According to DFT (r2SCAN), an In atom (bonded to 5 O; 2.78 Å from the defect) at interstitial H (charge -1; as a hydroxyl; nearest metals Ga at 2.3 Å, In at 2.8 Å, In at 2.9 Å, In at 3.2 Å and In at 3.3 Å) in a-InGaZnO4 (remark: not checked against measurements; a learned potential made the glass; it may ionize in a larger cell; metals trap two of the electrons, and in HSE06 such forms are almost never as stable as charge +1; without the cell's charged background, about 0.2 eV higher per unit of positive charge; with the core hole its sign may differ) has an initial-state indium 1s core-electron binding energy minus its mean value in the film without defects of -0.08 eV and a defect-induced initial-state shift in the In 1s binding energy of the same atom of 0.12 eV.